{"compound": "monoclinic HfO2", "space_group": "P21/c", "system": "La on Hf's site, charge +1, spin 1, about C1 symmetry, nucleus: Hf with 7 O at 2.02 to 2.45 Å, 2.05 Å from the atom with the most spin", "method": "DD-PBE0 on HSE06 geometries", "remark": "a lower, rearranged state exists; the isotropic part lacks core polarization", "isotropic hyperfine coupling constant of ¹⁷⁷Hf [MHz]": -11.0, "axial hyperfine constant b of hafnium-177 with A∥ = a + 2b [MHz]": -0.49}
{"compound": "hafnon (HfSiO4)", "system": "boron incorporated on the silicon sublattice, charge +1, spin 1, about C2v symmetry, nucleus: Hf with 8 O at 2.11 to 2.28 Å, 3.99 Å from the atom with the most spin", "method": "r2SCAN on HSE06 geometries", "remark": "a lower, rearranged state exists; the isotropic part lacks core polarization", "isotropic hyperfine coupling constant of ¹⁷⁷Hf [MHz]": -5.02, "axial hyperfine constant b of hafnium-177 with A∥ = a + 2b [MHz]": 0.67}
{"compound": "HfZrO4", "space_group": "Pc", "system": "interstitial O, polar orthorhombic phase, Hf and Zr in alternate (001) planes, charge -1, spin 1/2, about C1 symmetry, nucleus: Hf with 7 O at 2.06 to 2.22 Å, 2.07 Å from the atom with the most spin", "method": "r2SCAN on HSE06 geometries", "remark": "this charge is never the stable one; the isotropic part lacks core polarization", "isotropic hyperfine coupling constant of ¹⁷⁷Hf [MHz]": -10.7, "axial hyperfine constant b of hafnium-177 with A∥ = a + 2b [MHz]": -0.42}